{"formula": "orthorhombic TiRu₂", "sg": "Cmmm", "xc": "DFT (PBEsol)", "average volume per atom [Å³ per atom]": 14.0}
{"formula": "tetragonal Al₂BAs₃", "sg": "I4̄m2", "case": "-0.5% equibiaxial strain in (110)", "xc": "DFT (PBEsol)", "average volume per atom [Å³ per atom]": 19.6}
{"formula": "B3 BeSe", "xc": "DFT (PBE)", "CBM effective mass [m_e]": 0.35}
{"formula": "A15 Ta₃Sn", "xc": "DFT (LDA)", "DOS near EF (about ±0.4 eV) [states/eV per atom]": 1.036}
{"formula": "tetragonal InAl₂As₃", "sg": "I4̄m2", "xc": "DFT (PBEsol)", "average volume per atom [Å³ per atom]": 24.5}
{"formula": "ZnTe", "case": "pressurized to 1.5 GPa", "xc": "WC", "reciprocal of the direction-averaged inverse hole effective mass [m_e]": 0.186, "experiment": "ZnTe (F-43m) at ambient pressure: hole mass 0.6 m_e (300 K)"}
{"formula": "La3ScAs4", "sg": "Pm-3m", "xc": "PET-OMAD-S (machine-learned potential)", "E_f [eV per atom]": -1.30}
{"formula": "ScAgSe2", "sg": "P-3m1", "case": "+1.5% biaxial strain in the (0001) plane", "xc": "PET-OMAD-S (machine-learned potential)", "strain-induced change in total energy [meV atom⁻¹]": 2.969, "avg. in-plane stress (+ = tension) [GPa]": 1.515}